Computed values

compound & symmetry & case & theory & remark & surface formation energy [J/m^2] \\
\hline
Al₃ZnCo₂(101) surface & #123 & thickness t = 10.9 Å & HSE & doubtful: it includes the strain energy of another functional's geometry & 1.7 \\
Pt₅Ir₄(110) surface & #139 & thickness t = 11.7 Å & r²SCAN & - & 2.9 \\
HgZn2S3 & P21 & (110) surface, 7.6 Å film & r²SCAN+D3(BJ) & - & 0.5 \\
FeSbTe & P21/c & (001) surface, 5.9 Å film & r²SCAN & doubtful: it includes the strain energy of another functional's geometry & 0.4 \\
CuPt(001) surface & #141 & thickness t = 15.2 Å & HSE & doubtful: it includes the strain energy of another functional's geometry & 1.9 \\
Au4Cu3 & I4/mmm & (100) surface, 4.4 Å film & HSE & doubtful: it includes the strain energy of another functional's geometry & 1.2 \\
trititanium aluminide(101̄0) surface & #194 & thickness t = 4.9 Å & rVV10 & doubtful: it includes the strain energy of another functional's geometry & 2.2 \\
ZnRbP(112̄0) surface & #194 & thickness t = 4.1 Å & r²SCAN & - & 0.4 \\